First-principles data

The (010) facet of Ti3In2Se6 (C2/m, no. 12) (thickness t = 16.0 Å) was studied in MACE-MPA-0 (machine-learned potential), where its surface energy equals 0.46 J/m2.
The (10-10) facet of Ti5Ni7 (P-3m1, no. 164) (thickness t = 12.4 Å) was studied in r²SCAN+rVV10 (remark: doubtful: it includes the strain energy of another functional's geometry), where its surface energy equals 2.57 J/m2.